Calculations on hexavanadium tridecaoxide (space group No. 12) with PBE0 yield a spin moment of V of 0.83 μB and a spin moment of O of 0.24 μB.